Computed values

Within rev-vdW-DF2, Al(CH3CH(CH2)CH3)2(hfac) adsorbed on Al/Cu-terminated θ-CuAl2(101) (hfac: hexafluoroacetylacetonate) (remark: this method missed its lab check on binding energies; the surface itself rearranges) is found to have a ΔG_ads (harmonic approximation, 200 °C, 10 Pa) of -0.31 eV, a ΔG_ads (harmonic approximation, 300 °C, 10 Pa) of 0.03 eV and a ΔG_ads (harmonic approximation, 400 °C, 10 Pa) of 0.36 eV.
Within rev-vdW-DF2, Al(acac)I2 adsorbed on Al/Cu-terminated η2-CuAl(001) (axes b < c < a) (acac: acetylacetonate) (remark: this method missed its lab check on binding energies; some starts fell apart, so it may be short-lived) is found to have a ΔG_ads (harmonic approximation, 200 °C, 10 Pa) of -0.80 eV, a ΔG_ads (harmonic approximation, 300 °C, 10 Pa) of -0.47 eV and a ΔG_ads (harmonic approximation, 400 °C, 10 Pa) of -0.14 eV.